Crystal	Method	E_form(RPA) normalised by the number of O atoms [eV]
triclinic CaGe2O5	derived from the RPA on formation and cohesion (on r²SCAN's orbitals)	-3.75